Computed values

Formula, System, Theory, Remark, net Mo growth per cycle at 400 °C [atoms/nm²]
"thermal ALD of Mo on Mo(110) from MoH2(EtCp)2, then H2O", "doses: 10 Pa for 2 s then 100 Pa for 10 s, with 5 s purges", a mean-field microkinetic model on rev-vdW-DF2 (worse than guessing on published processes), "this model missed its lab check; the precursor already loosens a ligand as it lands; the model has no sink for the precursor's carbon, so any that stays limits growth; saturation is unsure, as dense layers rebuild the surface; self-limited growth, with solid MoC favoured; the cycles swing, perhaps falsely, and their mean is taken", 0.23